First-principles data

With r2SCAN meta-GGA, we obtain for Au6PtPd2 (C2/m) a volume-specific absorption cross-section σ_abs/V of a small sphere in H₂O (400–700 nm) of 21 μm²/μm³ and a volume-specific absorption cross-section σ_abs/V of a small sphere in H₂O (700–1350 nm) of 4.7 μm²/μm³.